Simulation summary

At the r²SCAN molecular dynamics level, one impact of a neutral 25 eV H atom on uncovered MgO(100) substrate (incident along the normal, on a line that passes 1.09 Å from O at the top and 1.11 Å from Mg at the top, slab at 0 K, depths below the host's highest atom, negative above it) (remark: one trajectory, not a mean) shows a net potential-energy increase ΔEp after 5.8 fs of 2.46 eV, a net potential-energy increase ΔEp after 6.7 fs of 5.62 eV, a net potential-energy increase ΔEp after 13.2 fs of 2.68 eV, a net potential-energy increase ΔEp after 18.4 fs of 16.90 eV, a net potential-energy increase ΔEp after 20.2 fs of 4.19 eV and a net potential-energy increase ΔEp after 27.8 fs of 5.22 eV.
At the r²SCAN molecular dynamics level, one impact of a neutral 15 eV Ar atom on H-passivated 2×1 Si(100) surface with each dimer atom capped by a single H (incident along the normal, aimed at a point 0.1 Å from the middle of the widest gap between the top atoms, on a line that passes 1.91 Å from Si 1.2 Å below the top and 0.15 Å from Si 2.5 Å below the top, slab at 0 K, depths below the host's highest atom, negative above it) (remark: one trajectory, not a mean) shows a net potential-energy increase ΔEp after 490.3 fs of 3.67 eV and a net potential-energy increase ΔEp after 532.1 fs of 5.59 eV.
At the r²SCAN molecular dynamics level, one impact of a neutral 25 eV Ar atom on uncovered TiN(100) substrate (incident along the normal, on a line that passes 1.08 Å from N at the top and 1.12 Å from Ti 0.2 Å below the top, slab at 0 K, depths below the host's highest atom, negative above it) (remark: one trajectory, not a mean) shows a net potential-energy increase ΔEp after 199.2 fs of 10.61 eV and a net potential-energy increase ΔEp after 282.6 fs of 7.42 eV.
According to r²SCAN molecular dynamics, the recoil ejection of F from the surface of hydroxylated monoclinic HfO2(-111), with 2.3 terminal OH and 2.3 bridging OH per nm², then modified (OH replaced by F: 3.1 per nm²) (kick along the outward normal to the F atom, which has 2 F-Hf bonds to the surface and lies 1.11 Å below the highest atom, 1.31 nm² cell at 0 K, one trajectory after a recoil of 8.337 eV) (remark: the fragment may still share charge with the slab where its flight was stopped) has a net potential-energy increase ΔEp after 5.99 fs of 1.14 eV, a net potential-energy increase ΔEp after 12.68 fs of 2.93 eV, a net potential-energy increase ΔEp after 19.1 fs of 4.10 eV, a net potential-energy increase ΔEp after 27.88 fs of 5.11 eV, a net potential-energy increase ΔEp after 36.88 fs of 5.76 eV and a net potential-energy increase ΔEp after 47.38 fs of 6.13 eV.